{"compound": "CuPt-ordered Ga2AsSb", "system": "(11-20)-oriented surface, 8.5 Å thick film", "method": "revPBE", "CBM depth below vacuum [eV]": 3.62}
{"compound": "orthorhombic ZnGeN2", "space_group": "Pna21", "system": "(100) surface, 8.3 Å film", "method": "PBE+D3", "CBM depth below vacuum [eV]": 4.11}
{"compound": "R8 Si", "system": "(11-20)-oriented surface, H-passivated thin film, t = 11.7 Å", "method": "DFT-LDA", "CBM depth below vacuum [eV]": 4.00}
{"compound": "SnS", "system": "sheet", "method": "GGA-PBEsol", "CBM depth below vacuum [eV]": 3.22}
{"compound": "BGaAlP3", "space_group": "Imm2, #44", "system": "(010)-oriented surface, 7.2 Å thick film", "method": "HSE06@PBE", "CBM depth below vacuum [eV]": 4.45}
{"compound": "Mg3H2Cl4", "system": "(100) slab, thickness ≈ 7 Å, indices referred to the ordered cell, I substituted for the outermost Cl", "method": "HSE06@PBE", "CBM depth below vacuum [eV]": 2.85}
{"compound": "GeSe", "system": "nanosheet, +0.75% in-plane biaxial strain", "method": "HSEsol", "CBM depth below vacuum [eV]": 4.18}
{"compound": "As", "space_group": "Cmce", "system": "sheet, 1 layer", "method": "DFT-LDA", "CBM depth below vacuum [eV]": 4.06}
{"compound": "Na2S", "space_group": "Pnma, #62", "system": "(010)-oriented surface, 6.5 Å thick film", "method": "DFT-LDA", "CBM depth below vacuum [eV]": 2.70}
{"compound": "GeSiN2O", "space_group": "Cm, #8", "system": "(010)-oriented surface, 6.0 Å thick film", "method": "GGA-PBE", "CBM depth below vacuum [eV]": 4.87}
{"compound": "Al2AsSb", "space_group": "R3m", "system": "(11-20) surface, 8.5 Å film", "method": "HSE06@PBE", "CBM depth below vacuum [eV]": 3.87}
{"compound": "CaMg2Sb2", "space_group": "P-3m1", "system": "(0001) surface, 14.9 Å film", "method": "GGA-PBE", "CBM depth below vacuum [eV]": 2.36}
{"compound": "HfPtS2Se2", "space_group": "Pm, #6", "system": "nanosheet, layer number N = 1", "method": "HSE06@PBE", "remark": "doubtful", "CBM depth below vacuum [eV]": 4.98}
{"compound": "BiTaO4", "space_group": "I41/amd", "system": "(110) surface, 5.3 Å film", "method": "GGA-PBE", "CBM depth below vacuum [eV]": 4.36}
{"compound": "thortveitite-type Mg2As2O7", "space_group": "C2/m, #12", "system": "(110)-oriented surface, 5.1 Å thick film", "method": "GGA-PBEsol", "CBM depth below vacuum [eV]": 4.42}
{"compound": "LiGaCl4", "space_group": "C2/m, #12", "system": "nanosheet, 2 layers thick", "method": "DFT-LDA", "CBM depth below vacuum [eV]": 4.90}
{"compound": "In2SeS", "space_group": "P-3m1, #164", "system": "nanosheet, 3 layers thick", "method": "rSCAN", "remark": "doubtful", "CBM depth below vacuum [eV]": 4.57}
{"compound": "ScBi2SbTe6", "system": "gallium-for-bismuth substitution (site 2 of 2) in a sheet, 1 out of 4", "method": "r2SCAN+rVV10", "remark": "doubtful", "CBM depth below vacuum [eV]": 4.22}
{"compound": "GaAlN2", "space_group": "P3m1", "system": "(11-20) surface, 6.3 Å film", "method": "GGA-PBEsol", "CBM depth below vacuum [eV]": 3.65}
{"compound": "Si2N2O", "space_group": "Cmc21", "system": "(010) surface, 8.2 Å film", "method": "DFT-LDA", "CBM depth below vacuum [eV]": 3.80}
{"compound": "In2GaP3", "space_group": "Imm2", "system": "(010) surface, 6.1 Å film", "method": "HSE06@PBE", "CBM depth below vacuum [eV]": 4.26}
{"compound": "chalcopyrite ZnSnP2", "space_group": "I-42d", "system": "(110) surface, 7.9 Å film", "observed": "ZnSnP2 (chalcopyrite, I-42d): electron affinity = 4.25 eV", "method": "GGA-PBE", "CBM depth below vacuum [eV]": 4.42}
{"compound": "argutite (GeO2)", "system": "(100)-oriented surface, 8.8 Å thick film", "method": "GGA-PBEsol", "CBM depth below vacuum [eV]": 6.31}
{"compound": "alpha-cristobalite SiO2", "space_group": "P41212", "system": "(100) surface, 10.1 Å film", "observed": "SiO2 (amorphous): electron affinity = 0.9 eV (298 K)", "method": "HSE06 hybrid DFT", "CBM depth below vacuum [eV]": 4.20}